DFT results

| Formula | Space group | System | Functional | Cell volume per atom [Å^3/atom] |
|---|---|---|---|---|
| RuSi2 | P4/mmm | - | r2SCAN | 14 |
| PbSiGe2 | Pmm2 | -0.75% biaxial strain in the (001) plane | HSE06 | 26 |
| Pb2ZnSTe2 | I4/mmm | at 4.5 GPa | PBEsol | 27 |
| WRhNi₂ | I4/mmm | -1% equibiaxial strain in (100) | MACE-MPA-0 (machine-learned potential) | 13 |
| HfZr₃Se₁₂ | Cm | uniaxial [010] strain of -1.5% | SevenNet-0+D3(BJ) (machine-learned potential) | 22 |
| AgTl5 | I4/mcm | - | PET-OMat-S (machine-learned potential) | 30 |
| Sr₂Cu₆Sn | C2/m | - | SOGGA11 | 20 |
| La₃Pt₂Ge₂ | Immm | - | r2SCAN | 25 |